{"formula": "rubidium lithium plutonium selenide RbLiPu2Se4", "sg": "Cmcm", "xc": "r²SCAN+rVV10", "electron density of states mass [m_e]": 9.9, "effective density of conduction states at 300 K [per cm³]": 7.8e+20, "distance to the next conduction band of its spin [eV]": 0.00, "hole mass [m_e]": 3.9, "hole density of states mass [m_e]": 3.5, "effective density of valence states at 300 K [per cm³]": 1.6e+20}
{"formula": "Gd2Sn2O7", "sg": "Fd-3m", "xc": "DFT (r2SCAN)", "electron density of states mass [m_e]": 0.36, "effective density of conduction states at 300 K [per cm³]": 5.4e+18, "distance to the next conduction band of its spin [eV]": 0.93, "hole mass [m_e]": 2.0, "hole density of states mass [m_e]": 4.7, "effective density of valence states at 300 K [per cm³]": 2.6e+20}
{"formula": "barium selenite (BaSeO3)", "sg": "Pnma", "xc": "DFT (r2SCAN)", "electron density of states mass [m_e]": 7.2, "effective density of conduction states at 300 K [per cm³]": 4.8e+20, "distance to the next conduction band [eV]": 0.00, "hole mass [m_e]": 3.1, "hole density of states mass [m_e]": 4.6, "effective density of valence states at 300 K [per cm³]": 2.5e+20}
{"formula": "LiNd3SiS7", "sg": "P63", "xc": "DFT (r2SCAN)", "electron density of states mass [m_e]": 1.3, "effective density of conduction states at 300 K [per cm³]": 3.8e+19, "distance to the next conduction band [eV]": 0.50, "hole mass [m_e]": 1.0, "hole density of states mass [m_e]": 1.5, "effective density of valence states at 300 K [per cm³]": 4.8e+19}
{"formula": "magnesium titanium palladium antimonide MgTiPd2Sb2", "sg": "I-42d", "xc": "DFT (r2SCAN)", "electron density of states mass [m_e]": 3.0, "effective density of conduction states at 300 K [per cm³]": 1.3e+20, "distance to the next conduction band [eV]": 0.00, "hole mass [m_e]": 0.86, "hole density of states mass [m_e]": 0.92, "effective density of valence states at 300 K [per cm³]": 2.2e+19}
{"formula": "cuspidine-type Nd4Ga2O9", "xc": "DFT (r2SCAN)", "electron density of states mass [m_e]": 0.49, "effective density of conduction states at 300 K [per cm³]": 8.5e+18, "distance to the next conduction band [eV]": 0.86, "hole mass [m_e]": 6.6, "hole density of states mass [m_e]": 6.0, "effective density of valence states at 300 K [per cm³]": 3.7e+20}
{"formula": "cesium praseodymium yttrium selenide Cs3Pr2YSe6", "sg": "C2/m", "xc": "r²SCAN+rVV10", "electron density of states mass [m_e]": 1.2, "effective density of conduction states at 300 K [per cm³]": 3.4e+19, "distance to the next conduction band [eV]": 0.45, "hole mass [m_e]": 0.84, "hole density of states mass [m_e]": 1.5, "effective density of valence states at 300 K [per cm³]": 4.7e+19}
{"formula": "KLaTi2O6", "sg": "C2/c", "xc": "DFT (r2SCAN)", "electron density of states mass [m_e]": 7.8, "effective density of conduction states at 300 K [per cm³]": 5.5e+20, "distance to the next conduction band [eV]": 0.00, "hole mass [m_e]": 5.7, "hole density of states mass [m_e]": 6.9, "effective density of valence states at 300 K [per cm³]": 4.6e+20}
{"formula": "calcium phosphide Ca3P14", "sg": "P2_1/c", "xc": "DFT (r2SCAN)", "electron density of states mass [m_e]": 1.4, "effective density of conduction states at 300 K [per cm³]": 4.3e+19, "distance to the next conduction band [eV]": 0.00, "hole mass [m_e]": 1.2, "hole density of states mass [m_e]": 1.2, "effective density of valence states at 300 K [per cm³]": 3.1e+19}
{"formula": "barium yttrium manganese oxide Ba2Y2Mn4O11", "sg": "Cmmm", "xc": "r²SCAN+U", "electron density of states mass [m_e]": 4.3, "effective density of conduction states at 300 K [per cm³]": 2.3e+20, "distance to the next conduction band of its spin [eV]": 0.02, "hole mass [m_e]": 0.81, "hole density of states mass [m_e]": 4.2, "effective density of valence states at 300 K [per cm³]": 2.2e+20}
{"formula": "rubidium calcium plutonium chloride RbCaPuCl6", "sg": "P-31c", "xc": "r²SCAN+rVV10", "electron density of states mass [m_e]": 15, "effective density of conduction states at 300 K [per cm³]": 1.5e+21, "distance to the next conduction band of its spin [eV]": 0.00, "distance to the conduction bottom of the other spin [eV]": 1.65, "hole density of states mass [m_e]": 24, "effective density of valence states at 300 K [per cm³]": 2.9e+21}
{"formula": "zinc aluminum chromium selenide Zn3Al2Cr12Se24", "sg": "I-4m2", "xc": "DFT (r2SCAN)", "electron density of states mass [m_e]": 0.27, "effective density of conduction states at 300 K [per cm³]": 3.5e+18, "distance to the next conduction band of its spin [eV]": 0.05, "distance to the conduction bottom of the other spin [eV]": 0.10, "hole mass [m_e]": 6.5, "hole density of states mass [m_e]": 5.9}